DFT results

Task: estimate the r²SCAN with spin–orbit coupling result for electrons in Hg2CdO2(SO4) (space group P-1).
Answer: thermopower S with 1e+18 carriers/cm³ at 600 K -498 uV/K, thermopower S with 1e+19 carriers/cm³ at 600 K -303 uV/K and thermopower S with 1e+20 carriers/cm³ at 600 K -128 uV/K

Task: estimate the r²SCAN with spin–orbit coupling result for holes in orthorhombic calcium bismuth oxide Ca2Bi2O7 (space group Imma, No. 74) (remark: The undoped crystal's own electrons and holes change the coefficient by 10 μV/K or more up to 10¹⁹ per cm³ at 900 K, and the second set's often at heavier doping and lower temperature too. Those values, of which some even have their sign reversed, hang on the gap, and on giving electrons and holes the same relaxation time. r2SCAN usually makes a gap too narrow. HSE06 gives these bands a gap of 1.93 eV).
Answer: thermopower S with 1e+18 carriers/cm³ at 600 K 807 uV/K, thermopower S with 1e+19 carriers/cm³ at 600 K 610 uV/K, thermopower S with 1e+20 carriers/cm³ at 600 K 412 uV/K and thermopower S with 1e+21 carriers/cm³ at 600 K 215 uV/K

Task: estimate the r²SCAN with spin–orbit coupling result for electrons in monoclinic SrZrAs2O8 (space group C2/m, No. 12).
Answer: thermopower S with 1e+18 carriers/cm³ at 600 K -631 uV/K, thermopower S with 1e+19 carriers/cm³ at 600 K -432 uV/K, thermopower S with 1e+20 carriers/cm³ at 600 K -236 uV/K and thermopower S with 1e+21 carriers/cm³ at 600 K -62 uV/K

Q: What does HSE06 with spin–orbit coupling give for electrons in triclinic CaGe2O5 (space group P-1, No. 2)?
A: The thermopower S with 1e+18 carriers/cm³ at 600 K is -451 uV/K, the thermopower S with 1e+19 carriers/cm³ at 600 K is -257 uV/K and the thermopower S with 1e+20 carriers/cm³ at 600 K is -95 uV/K.

Q: What does HSE give for holes in Cs2NaErCl6 (space group Fm-3m)?
A: The thermopower S with 1e+18 carriers/cm³ at 600 K is 801 uV/K, the thermopower S with 1e+19 carriers/cm³ at 600 K is 603 uV/K, the thermopower S with 1e+20 carriers/cm³ at 600 K is 404 uV/K and the thermopower S with 1e+21 carriers/cm³ at 600 K is 206 uV/K.

Q: What does r²SCAN with spin–orbit coupling give for electrons in tetragonal PdCaBN (space group P4/nmm, No. 129) (remark: The undoped crystal's own electrons and holes change the coefficient by 10 μV/K or more up to 10²⁰ per cm³ at 300 K, up to 10²¹ at 600 K and up to 10²¹ at 900 K, and the second set's often at heavier doping and lower temperature too. Those values hang on the overlap, and on giving electrons and holes the same relaxation time. r2SCAN can close a real gap. HSE06 gives these bands no gap)?
A: The thermopower S with 1e+18 carriers/cm³ at 600 K is -8 uV/K, the thermopower S with 1e+19 carriers/cm³ at 600 K is -9 uV/K, the thermopower S with 1e+20 carriers/cm³ at 600 K is -18 uV/K and the thermopower S with 1e+21 carriers/cm³ at 600 K is -64 uV/K.

Q: What does r²SCAN with spin–orbit coupling give for holes in tetragonal In3AgAs2S2 (space group P-4m2, No. 115) (remark: The undoped crystal's own electrons and holes change the coefficient by 10 μV/K or more up to 10¹⁸ per cm³ at 300 K, up to 10¹⁹ at 600 K and up to 10²⁰ at 900 K, and the second set's often at heavier doping and lower temperature too. Those values, of which some even have their sign reversed, hang on the gap, and on giving electrons and holes the same relaxation time. r2SCAN usually makes a gap too narrow. HSE06 gives these bands a gap of 0.66 eV)?
A: The thermopower S with 1e+18 carriers/cm³ at 600 K is -107 uV/K, the thermopower S with 1e+19 carriers/cm³ at 600 K is 290 uV/K, the thermopower S with 1e+20 carriers/cm³ at 600 K is 248 uV/K and the thermopower S with 1e+21 carriers/cm³ at 600 K is 101 uV/K.

Q: What does r²SCAN with spin–orbit coupling give for holes in triclinic ScSeS (space group P-1, No. 2)?
A: The thermopower S with 1e+18 carriers/cm³ at 600 K is 626 uV/K, the thermopower S with 1e+19 carriers/cm³ at 600 K is 428 uV/K, the thermopower S with 1e+20 carriers/cm³ at 600 K is 236 uV/K and the thermopower S with 1e+21 carriers/cm³ at 600 K is 84 uV/K.

Q: What does HSE06 with spin–orbit coupling give for holes in cubic calcium palladium titanium oxide CaPd3Ti4O12 (space group Im-3, No. 204) (remark: The holes are so heavy that they may hop rather than move in bands, which the calculation assumes)?
A: The thermopower S with 1e+18 carriers/cm³ at 600 K is 827 uV/K, the thermopower S with 1e+19 carriers/cm³ at 600 K is 629 uV/K, the thermopower S with 1e+20 carriers/cm³ at 600 K is 430 uV/K and the thermopower S with 1e+21 carriers/cm³ at 600 K is 234 uV/K.

Task: estimate the HSE06 with spin–orbit coupling result for electrons in rhombohedral magnesium sulfide MgS (space group R3m, No. 160).
Answer: thermopower S with 1e+20 carriers/cm³ at 600 K -76 uV/K

Q: What does r²SCAN with spin–orbit coupling give for holes in monoclinic strontium tin selenide Sr5SnSe6 (space group C2/m, No. 12)?
A: The thermopower S with 1e+18 carriers/cm³ at 600 K is 739 uV/K, the thermopower S with 1e+19 carriers/cm³ at 600 K is 540 uV/K, the thermopower S with 1e+20 carriers/cm³ at 600 K is 342 uV/K and the thermopower S with 1e+21 carriers/cm³ at 600 K is 138 uV/K.

Q: What does HSE06 with spin–orbit coupling give for holes in C6H15NO8 (space group P21) (remark: The holes are so heavy that they may hop rather than move in bands, which the calculation assumes)?
A: The thermopower S with 1e+18 carriers/cm³ at 600 K is 776 uV/K, the thermopower S with 1e+19 carriers/cm³ at 600 K is 577 uV/K, the thermopower S with 1e+20 carriers/cm³ at 600 K is 378 uV/K and the thermopower S with 1e+21 carriers/cm³ at 600 K is 173 uV/K.